First-principles data

PuSbTe [P4/nmm] / r²SCAN / ΔEf -1.2 eV per atom